First-principles data

A neutral silicon-site vacancy in hexagonal C2 Si1 Zr3 [P6_3/mmc] (36-atom cell, from the pure elements) was studied in r2SCAN meta-GGA, where its defect formation enthalpy ΔHf equals 1.87 eV.

A (0001)-oriented slab of Ni2 Sn3 (about 12 Å thick, with In for the outermost Sn) was studied in DFT-LDA, where its calculated bandgap equals 0.00 eV.

NbMoWCrN2 [P4mm] was studied in SevenNet-l3i5 (machine-learned potential), where its volume per atom equals 12.0 Å3/atom.

Within r²SCAN+D3(BJ), a neutral titanium-on-phosphorus antisite in tetragonal P1 Sc1 Ti1 [P4/nmm] (48-atom cell) is found to have a near-Fermi-level density of states (DOS, window half-width ≈ 0.4 eV) of 0.791 states/eV per atom.